Computed values

O vacancy in amorphous In–Ga–Zn–O with a cation ratio In:Ga:Zn of 2:1:1, S7 (171-atom structural model); HISS + transition-state theory with r2SCAN prefactors (remark: a learned potential made the glass; not checked against measurements; the highest saddle's energy is only estimated; corrected for the glass's own relaxation); trap-limited defect diffusivity at 100 °C as log10(D in cm²/s), E_F at the CBM, trapping in charge state 0 -19.7; trap-limited defect diffusivity at 200 °C as log10(D in cm²/s), E_F at the CBM, trapping in charge state 0 -15.8; trap-limited defect diffusivity at 300 °C as log10(D in cm²/s), E_F at the CBM, trapping in charge state 0 -13.3; trap-limited defect diffusivity at 400 °C as log10(D in cm²/s), E_F at the CBM, trapping in charge state 0 -11.6